Calculated properties

- Mg2Pt2ZnIn in P-4m2, no. 115, at 8 gigapascals: hybrid DFT (HSE06) density of states within about 0.2 eV of the Fermi energy 0.316 states/eV per atom
- Sr2ScIn3O8 in R-3m, on the lattice of Sr2In3GaO8: GW (G0W0 from PBEsol) calculated band gap E_g 3.65 eV
- TiNi2Pt in P4/mmm, no. 123: DFT (r2SCAN) V/N 12.7 Å3/atom
- Ba2SrRuO6 in R-3: MACE-MPA-0 (machine-learned potential) min. optical phonon freq. at Γ (imag. as negative) 48.29 cm^-1
- Y3Zn2Ga in P-3m1, +1.6% biaxial strain in the (0001) plane: SevenNet-0 (machine-learned potential) V/N 23.3 Å3/atom
- Sb3Te4 in R-3m, at 3 GPa: r2SCAN+D3(BJ) density of states within about 0.2 eV of the Fermi energy 0.450 states/eV per atom
- Fe3Al in I4/mmm, no. 139, -3% biaxial strain parallel to (001): r2SCAN+SOC net magnetization 1.77 μB per atom [experiment: unstrained Fe3Al (Fm-3m): saturation moment per atom = 1.3 μB]
- PdIr3GeSi3 in R3, no. 146: PET-OMat-S (machine-learned potential) (remark: without LO-TO splitting) maximum zone-center phonon frequency (no LO-TO splitting) 306 cm^-1